{"compound": "SnSi₂", "space_group": "P3m1", "method": "SCAN", "volume [Å³ per atom]": 24.5}